First-principles data

Ca₄MgNi (F4̄3m, no. 216) was studied in r²SCAN, where its net magnetic moment equals 0.0 μB per atom.
Within r2SCAN+rVV10, MgBe₅As₂Se₃ (Imm2, no. 44) is found to have a net magnetic moment of 0.0 μB per atom.
HoTm (P-6m2) was studied in r²SCAN (remark: 4f moments left out), where its net magnetic moment equals 0.6 μB per atom.
Within r²SCAN, BaMoO₄ (I4₁/amd, no. 141) is found to have a net magnetic moment of 0.0 μB per atom.